(111) YRuGa3 surface [No. 221], 3 Ga termination above Ga and, on the other side, 3 Y termination above 3 Ga by r²SCAN → mean surface excess energy per unit area 1.53 J/m², azimuthally averaged mean surface stress (tensile > 0) 1.5 N/m
(01-12) Ca3CoRhO6 surface [No. 167], O termination above CaCo and, on the other side, O termination above Ca by r²SCAN → mean surface excess energy per unit area 1.14 J/m², azimuthally averaged mean surface stress (tensile > 0) 1.0 N/m
(110) Y5Pd2In4 surface [No. 55], 2 In termination above Pd and, on the other side, In termination above Y by r²SCAN → mean surface excess energy per unit area 1.23 J/m², azimuthally averaged mean surface stress (tensile > 0) 0.8 N/m
Ge7Si25 [P1], (110) surface, ending in Ge4Si4 over GeSi7 and, on the other side, ending in Ge2Si6 over 8 Si by r²SCAN → mean surface excess energy per unit area 1.36 J/m², unoccupied surface-state position below the conduction band edge 0.73 eV, azimuthally averaged mean surface stress (tensile > 0) 0.9 N/m
(0001) Ca2Pd3Al surface [No. 166], Al termination above Ca and, on the other side, Ca termination above 3 Pd by r²SCAN → mean surface excess energy per unit area 1.22 J/m², azimuthally averaged mean surface stress (tensile > 0) 1.9 N/m
(111) Heusler Fe2TiSn surface, Fe termination above Sn and, on the other side, Ti termination above Fe by r²SCAN → mean surface excess energy per unit area 1.93 J/m², azimuthally averaged mean surface stress (tensile > 0) -0.4 N/m
(10-11) Sc2TeSe surface [No. 160], Sc termination above Se and, on the other side, Sc termination above Te by r²SCAN → mean surface excess energy per unit area 1.01 J/m², azimuthally averaged mean surface stress (tensile > 0) -0.3 N/m
(110) Cr3Ga surface [No. 223], half a plane of Ga termination above 2 Cr by r²SCAN → mean surface excess energy per unit area 1.89 J/m², azimuthally averaged mean surface stress (tensile > 0) 0.8 N/m